Calculated properties

| Crystal | Symmetry | Theory | Remark | Formation energy from the elements [eV/atom] |
|---|---|---|---|---|
| monoclinic Nb2MoSiGe5 | C2 | r2SCAN | - | -0.3 |
| orthorhombic BaRuN3 | Pmc2_1 | vdW-DF-C09 | doubtful: it includes the strain energy of another functional's geometry | -0.5 |